{"formula": "Ba2LuRuO6", "sg": "Fm-3m", "xc": "HSE06 hybrid DFT", "density ρ [g/cm3]": 7.61}